Calculations on SnSiO4 (Cmmm) (+2% biaxial strain in the (010) plane) with r²SCAN yield a longest distance from Si to its first shell of neighbours of 1.884 Å and a strain normal to the (010) plane of -0.427 %. With HSE, we obtain for GeSi7 (Cm) (-2.4% biaxial strain in the (001) plane) a longest distance from Si to its first shell of neighbours of 2.383 Å and a strain normal to the (001) plane of 1.506 %.